{"formula": "stibivanite (VSb2O5)", "sg": "C2/c", "xc": "r²SCAN+U", "formation enthalpy [eV per atom]": -1.84}
{"formula": "cubic RhSmSe", "sg": "F4̄3m, no. 216", "xc": "PBE", "formation enthalpy [eV per atom]": -1.05}
{"formula": "cubic SnIrRuLu", "sg": "F4̄3m, no. 216", "xc": "r²SCAN", "formation enthalpy [eV per atom]": -0.62}
{"formula": "orthorhombic CaNaSb", "sg": "Pnma, no. 62", "xc": "r²SCAN", "formation enthalpy [eV per atom]": -0.96}
{"formula": "hexagonal Mo₄SiP₃", "sg": "P6̄m2, no. 187", "xc": "r²SCAN", "formation enthalpy [eV per atom]": -0.61}
{"formula": "tetragonal NdAsTe", "sg": "I4/mmm, no. 139", "xc": "PBE", "formation enthalpy [eV per atom]": -1.15}
{"formula": "MgMn3C4", "sg": "P-43m", "xc": "r²SCAN", "formation enthalpy [eV per atom]": 0.52}
{"formula": "trigonal MgLu₃H₆", "sg": "P3̄m1, no. 164", "xc": "r²SCAN", "formation enthalpy [eV per atom]": -0.65}
{"formula": "tetragonal AgTlI₂", "sg": "I4/mcm, no. 140", "xc": "PBE", "formation enthalpy [eV per atom]": -0.45}
{"formula": "VWC2", "sg": "P-6m2", "xc": "r²SCAN", "formation enthalpy [eV per atom]": -0.36}
{"formula": "inverse spinel nickel ferrite", "sg": "Imma, no. 74", "xc": "PBE+U", "formation enthalpy [eV per atom]": -1.56, "observed": "NiFe2O4 (trevorite, Fd-3m): formation enthalpy -258.1 kcal/mol"}
{"formula": "tetragonal Mn₃Ba₂As₃F", "sg": "P4/nmm, no. 129", "xc": "r²SCAN+rVV10", "formation enthalpy [eV per atom]": -1.55}
{"formula": "Ba2ZrSnO6", "sg": "Fm-3m", "xc": "r²SCAN", "formation enthalpy [eV per atom]": -3.06}
{"formula": "tetragonal Co₂YSi₅", "sg": "P4mm, no. 99", "xc": "r²SCAN", "formation enthalpy [eV per atom]": -0.46}
{"formula": "Li6AlSi", "sg": "R-3m", "xc": "PBE", "formation enthalpy [eV per atom]": -0.19}
{"formula": "tetragonal WTaLiO₆", "sg": "P4̄2₁m, no. 113", "xc": "r²SCAN", "formation enthalpy [eV per atom]": -2.66}